Within r2SCAN, an ordered Mg0.75Zn0.25O(201) slab (space group Cmmm) is found to have an ionization energy of 5.1 eV.

Ta6RhTe (tantalum rhodium telluride) (space group Cmcm) was studied in PBEsol, where its energy of formation equals -0.1 eV/atom.

Sc2GeO5 (space group C2/c) was studied in HSE06 (on a learned potential's structures, which DFT didn't relax again where its forces were small, with any size correction from that potential's own relaxations, and in HSE06's lattice), where its migration barrier for interstitial Cu along the easiest path, by HSE06 equals 0.96 eV.

Sr2Ca4Zn2As2Se5 (space group R-3m) was studied in r2SCAN+rVV10, where its energy of formation equals -1.8 eV/atom.

Within r2SCAN, ordered In0.5Al0.5Cl2 (space group P2_1/c) is found to have a density of 2.62 g/cm³, an energy above competing phases of -42 meV/atom and a cohesive energy of 3.44 eV/atom.

Within r2SCAN, the (100) face of Hf-Mn-Ir compound Hf2MnIr (space group P4/mmm) (no spin) is found to have a surface energy of 2.6 J/m2.

The (10-14) face of Ta2C (tantalum carbide) (space group R-3m) was studied in r2SCAN, where its work function equals 4.1 eV.

Within r2SCAN+rVV10, the (10-12) surface of La2YO3 (space group P-3m1) is found to have a work function of 2.7 eV.

Within the study of adsorption in HSE06+D4 (starting from r2SCAN's structures), a 9R-SiC(11-20) slab (slab: large) is found to have an adsorption energy of H by HSE06+D4 of -0.99 eV.

rock-salt PbSe was studied in r2SCAN+rVV10, where its mean surface energy of the equilibrium shape equals 0.42 J/m², its flatness of the equilibrium shape equals 1, its elongation of the equilibrium shape equals 1, its sphericity of the equilibrium shape equals 0.92 and its formation energy of a 5 nm particle equals -0.570 eV per atom.

Ba2ZnNiO5 (barium zinc nickel oxide) (space group Amm2) was studied in r2SCAN, where its bulk modulus equals 85 GPa.

The (001) surface of NbSiSb (space group P4/nmm) (slab: large) was studied in RPBE, where its adsorption energy of O by RPBE equals 1.13 eV.